rev-vdW-DF2//r2SCAN+rVV10 gives SiPh(OMe)3 adsorbed on dried amorphous SiO2, with strained, exposed Si and 1.4 free OH per nm² (coverage 0.69 per nm², intact) (remark: the same calculation in r2SCAN+rVV10 missed its lab check; one small patch, and a learned potential made the glass; the surface is metastable, as it has a lower form; at best metastable, as a reacted form is lower in r2SCAN+rVV10) an adsorption energy (negative if bound) of -1.59 eV.